magnesium orthosilicate (Mg₂SiO₄) (Cmc2₁), cobalt replacing magnesium (6-fold site), 12.5% Co by PBEsol+DMFT → largest screened d-shell local moment in the paramagnetic phase 2.858 Bohr magnetons, instantaneous d-shell moment (maximum over sites) 2.883 Bohr magnetons